Calculated properties

Within r²SCAN, Ga$_{2}$Ni$_{6}$Nd$_{3}$ (Im$\bar{3}$m, #229) (remark: metallic, and in good metals electrons carry most of the heat) is found to have a bulk over shear modulus of 2.19, a longitudinal sound speed of 4.32 km/s, a transverse sound speed of 2.30 km/s, a mean sound speed of 2.57 km/s, a Debye temperature of 300 K and a minimum lattice thermal conductivity of 0.76 W/(m K).
Within r²SCAN+rVV10, NbCs$_{2}$I$_{4}$Br$_{2}$ (I4/mmm, #139) is found to have a nearest neighbours (Nb–Br) of 2.53 Å, a nearest neighbours (Nb–I) of 2.84 Å and a nearest neighbours (Cs–I) of 3.93 Å.
Within r²SCAN, AgPO$_{3}$ (silver metaphosphate) (Pnma, #62) is found to have a distance to the next valence band of 0.37 eV.
C$_{20}$H$_{20}$CuN$_{10}$O$_{8}$ (P$\bar{1}$, #2) was studied in r²SCAN+rVV10, where its nearest neighbours (C–C) equals 1.36 Å and its nearest neighbours (Cu–N) equals 1.94 Å.
Within r²SCAN, Sr$_{2}$TlSbO$_{6}$ (P2$_{1}$/c, #14) is found to have an electron mass (along b) of 0.42 m_e, an electron mass (at 4° from the normal to the ab plane) of 0.50 m_e and an electron mass (at 4° from a) of 0.57 m_e.
C$_{18}$H$_{13}$BrO$_{2}$S (P2$_{1}$, #4) was studied in r²SCAN+rVV10, where its quadrupole coupling size (Br) equals 570 MHz and its highest NQR line (Br) equals 285 MHz.
MoCaF$_{6}$ (R$\bar{3}$, #148) was studied in r²SCAN+U, where its electron mass (in the ab plane) equals 23 m_e and its electron mass (along c) equals 14 m_e.
Ta$_{2}$Ga$_{2}$Cu$_{3}$CaO$_{12}$ (Pn$\bar{3}$, #201) was studied in r²SCAN+U, where its highest NQR line (Ta) equals 72.1 MHz, its field gradient Vzz (O) equals -4.38 ×10²¹ V/m², its field gradient's asymmetry (O) equals 0.57, its quadrupole coupling size (O) equals 2.71 MHz and its highest NQR line (O) equals 0.770 MHz.
Within r²SCAN+rVV10, CuC$_{10}$N$_{2}$H$_{6}$I$_{4}$Cl$_{2}$ (P$\bar{1}$, #2) is found to have an effective density of valence states at 300 K of 4.7e+20 per cm³, a distance to the next valence band of its spin of 0.10 eV and a distance to the valence top of the other spin of 0.13 eV.
Within r²SCAN, AuPdSrAs$_{2}$ (P4/nmm, #129) is found to have a shear modulus of 26.6 GPa, a Young's modulus of 72.6 GPa, a Poisson ratio of 0.36, a density of 8.58 g/cm³, a hydrostatic bulk modulus of 89.1 GPa and a universal anisotropy index of 0.32.
PdZrMg (P$\bar{6}$2m, #189) was studied in r²SCAN, where its field gradient Vzz (Mg) equals 0.10 ×10²¹ V/m², its field gradient's asymmetry (Mg) equals 0.46, its quadrupole coupling size (Mg) equals 0.469 MHz, its highest NQR line (Mg) equals 0.135 MHz, its field gradient Vzz (Zr) equals -3.51 ×10²¹ V/m² and its field gradient's asymmetry (Zr) equals 0.96.
PtCoSi$_{4}$ (P4/mmm, #123) was studied in r²SCAN, where its plasma frequency equals 5.06 eV, its rms Fermi velocity equals 8.25 ×10⁵ m/s, its resistivity times mean free path equals 16.7 ×10⁻¹⁶ Ω m², its lowest plasma frequency equals 4.47 eV, its highest plasma frequency equals 5.33 eV and its resistivity times mean free path along best axis equals 15.7 ×10⁻¹⁶ Ω m².